compound; space group; case; method; remark; result
diamond cubic Si; Fd-3m; complex of Au on a lattice site and B on a lattice site (Au_Si–B_Si), charge 0, Cs but nearly C3v symmetry, local vibrational mode: the highest of 2; RPBE at r2SCAN's lattice; "the ground state's spin is unsure; another spin is lower in r2SCAN"; vibrational wavenumber in the harmonic approximation using a cell with 64 sites and a single k point 656 1/cm
α-cristobalite SiO2(101) with a single-silanol density of 4.9 nm⁻²; -; band of the antisymmetric C-H stretch of CH3 bonded to O (4 modes per cell) at the reacting site after the step O-H* + Si(nPr)(OMe)3 → O-Si(nPr)(OMe)2* + MeOH, in-plane cell area of 1.6 nm²; r2SCAN+rVV10; "such values missed their lab check in r2SCAN+rVV10; the product may have lower forms"; "harmonic vibrational frequency (intensity-weighted average) 3107 1/cm; anharmonic wavenumber ν̃_anh (Morse approximation) 2977 1/cm; harmonic freq. (deuterated, H → D) 2305 1/cm"